compound & space group & system & theory & change in volume [%] \\
\hline
CuPt & P4/mmm & at 6 GPa & PBE & -2.901 \\